DFT results

crystal & space group & theory & result \\
\hline
KAgTiSe$_3$ (potassium silver titanium selenide) & P2$_1$/m, monoclinic & r2SCAN+rVV10 & electrons per atom (filled shells, K 3p) 6.0; band centre from the valence band top (filled shells, K 3p) -14.13 eV; electrons per atom (filled shells, Ag 4d) 9.7; band centre from the valence band top (filled shells, Ag 4d) -4.55 eV; electrons per atom (filled shells, Ti 3d) 2.6; band centre from the valence band top (filled shells, Ti 3d) -2.73 eV \\
GaAl$_2$Te$_3$ (gallium aluminum telluride) & C2/m, monoclinic & r2SCAN+rVV10 & electrons per atom (filled shells, Ga 4s) 1.2; band centre from the valence band top (filled shells, Ga 4s) -6.17 eV; electrons per atom (filled shells, Ga 4p) 1.9; electrons per atom (filled shells, Al 3p) 1.9; electrons per atom (filled shells, Te 5s) 1.7; band centre from the valence band top (filled shells, Te 5s) -11.13 eV \\
MnCu$_3$Se$_2$S$_2$ & Cmm2, orthorhombic & r2SCAN & electrons per atom (filled shells, S 3p) 4.7; band centre from the valence band top (filled shells, S 3p) -4.14 eV \\
MgPt$_2$B (magnesium platinum boride) & P6$_2$22, hexagonal & r2SCAN & electrons per atom (filled shells, Pt 5d) 9.0; band centre from the Fermi level (filled shells, Pt 5d) -3.73 eV; electrons per atom (filled shells, B 2p) 2.7; band centre from the Fermi level (filled shells, B 2p) -4.71 eV \\